We ran r2SCAN on Ag₆F₈Sr (space group R3̄, no. 148) and found that its lowest optical phonon frequency at Γ (imaginary shown as negative) is 30.84 cm^-1.
We ran SevenNet-l3i5 (machine-learned potential) on AlCo₄Ga₅Ir₂ (space group I4/mmm, no. 139) and found that its lowest optical phonon frequency at Γ (imaginary shown as negative) is 76.86 cm^-1.